Calculated properties

Calculations on MnPt3Ge (P-1) with DFT (r2SCAN) yield a DOS at EF with SOC of 0.30 per eV per atom. With r2SCAN+rVV10, we obtain for La6PtTe5 (C2/m) a DOS at EF with SOC of 0.50 per eV per atom. With r2SCAN+rVV10, we obtain for InNp₃Rb₃S₈ (R3̄m, #166) a DOS at EF with SOC of 0.20 per eV per atom. Calculations on Pd2InTe3 (P-3m1) with r2SCAN+rVV10 yield a DOS at EF with SOC of 0.40 per eV per atom.